First-principles data

According to DFT-r2SCAN, hexagonal LuFe4B (space group P6/mmm, No. 191) has a site magnetic moment (max.) of 2.77 Bohr magnetons, a μ_0M_s of 1.28 T, an unsigned degree of spin polarisation at EF of 6 % and an E(lowest non-FM order) − E(FM) of 26 meV per magnetic atom. Experiment gives it a saturation moment per atom of 0.87 μB (CeCo4B type, 4.2 K).
According to DFT-r2SCAN, orthorhombic La3AlO6 (space group Cmc2_1, No. 36) has a magnetic moment of 0.0 Bohr magnetons per atom.
At the DFT-r2SCAN level, BaRh2Cu (space group R3m) (remark: the magnetic order is undecided) shows a site magnetic moment (max.) of 0.50 Bohr magnetons, a μ_0M_s of 0.00 T, an unsigned degree of spin polarisation at EF of 0.00 % and an E(lowest non-FM order) − E(FM) of -1 meV per magnetic atom.
According to r2SCAN+rVV10, tetragonal Co8Ni (space group I4/mmm, No. 139) has a ΔHf of 0.0 eV/atom.
At the DFT-r2SCAN level, tetragonal Rb2CoF4 (space group I4/mmm, No. 139) shows a density of 4.35 g/cc, a formation energy with respect to competing phases of -21 meV atom⁻¹ and a cohesive energy Ec of 4.09 eV/atom.
At the DFT-r2SCAN level, cubic K6MgCl8 (space group Fm-3m, No. 225) shows a computed energy band gap of 5.6 eV.
At the DFT-r2SCAN level, C15 TaV2 (space group Fd-3m) shows a magnetic moment of 0.0 Bohr magnetons per atom.
At the the RPA on formation and cohesion (on r2SCAN's orbitals) level, orthorhombic Ti3ZnN (space group Cmcm, No. 63) (remark: from hcp Ti) shows a RPA energy of formation ΔEf of -0.894 eV/atom.